Simulation summary

Within PBEsol ΔSCF on r2SCAN+rVV10 geometries, a surface Si atom (bonded to 3 Si, and to F of the adsorbate; 5.4 Å below the adsorbate-free surface's top heavy atom) beside reacted XeF2 (split into Xe (with no bond to the surface) and 2 × F (on Si)) on chlorine-passivated Si(111) surface with one Cl per outermost Si atom (surface coverage 0.87 nm⁻²) (remark: its lab check passed, but had no case like this; other products may be lower) is found to have a Si 2p3/2 core ionization energy (relative to the vacuum level of the surface with no adsorbate, calibrated using one experimental peak) of 106.18 eV and a ΔBE(Si 2p3/2) vs. the substrate peak of 1.04 eV.
A surface Si atom (bonded to 3 N, and to N of the adsorbate; 0.3 Å below the adsorbate-free surface's top heavy atom; one of 3 alike) beside intact adsorbed ZrCp(NMe2)3 on bare β-Si₃N₄ (0001) surface (surface coverage 0.67 nm⁻²) was studied in PBEsol ΔSCF on r2SCAN+rVV10 geometries (remark: its lab check passed, but had no case like this; the surface is metastable, as it has a lower form; partly dissociated, with a bond stretched by over 18%), where its Si 2p3/2 core ionization energy (relative to the vacuum level of the surface with no adsorbate, calibrated using one experimental peak) equals 106.94 eV and its ΔBE(Si 2p3/2) vs. the substrate peak equals 0.21 eV.
Within HSE06 ΔSCF on r2SCAN+rVV10 geometries, a surface Si atom (bonded to Si and 2 Ge, and to F of the adsorbate; 0.4 Å below the adsorbate-free surface's top heavy atom; one of 2 alike) beside reacted XeF2 (split into Xe (with no bond to the surface) and 2 × F (on Si)) on p(2×2) asymmetric-dimer phase of clean Si₀.₅Ge₀.₅(100) (surface coverage 0.82 nm⁻²) (remark: its lab check passed, but had no case like this; one random arrangement of the alloy; other products may be lower) is found to have a Si 2p3/2 core ionization energy (relative to the vacuum level of the surface with no adsorbate, calibrated using one experimental peak) of 105.01 eV and a ΔBE(Si 2p3/2) vs. the substrate peak of 0.78 eV.